DFT results

r2SCAN gives a tetragonal yttrium fluorosulfide(001) slab a surface energy of 0.52 J/m2.
r2SCAN gives GaSb with 10^18.4 beryllium dopant atoms per cubic centimetre, synthesized at 450 °C with the anion share set to 0.55 (remark: an upper limit) a log10 of the compensating charge per cm³ of 12.
PBEsol gives F/Si(111) a grafting energy of -0.794 eV per site.
r2SCAN predicts that LaNiZn [P-62m, hexagonal] has a density of 7.38 g/cm³, an energy above competing phases of 7 meV/atom, a cohesive energy of 3.70 eV/atom and a states at Fermi level of 0.70 per eV per atom.
PBEsol interface line-up with HSE06 oxide band edges gives TiN on 1.8 nm HfO2 and 0.7 nm SiO2, cap plane with 1 Al and 2 Zr, oxygen plane with 3 vacant, contact plane with 4 vacant an effective work function of 4.51 eV.
HSE06 gives ordered Sr₀.₅Ca₀.₅Be₂As₂ [P4/mmm, tetragonal] a calculated band gap of 1.27 eV.
r2SCAN+rVV10 gives Li₂PbZnO₄ [I-4, tetragonal] a volume of 12.1 Å³/atom.
r2SCAN gives LaCu₂ [P6/mmm, hexagonal] an energy of formation of -0.20 eV/atom.
HSE06 gives cubic CsPbBr3 [Pm-3m] a calculated band gap of 2.14 eV.
r2SCAN gives Ti2WAl2C4 [P63/mmc] an energy of formation of -0.45 eV/atom.
BEEF-vdW predicts that ordered Cs₀.₂₅Rb₀.₅K₀.₂₅F [P4/mmm, tetragonal] has an energy of formation of -2.79 eV/atom.
r2SCAN predicts that a Nb₃Ru₂CuSn₃(021) slab [Imm2, orthorhombic] (remark: may be polar) has a surface energy of 1.98 J/m2.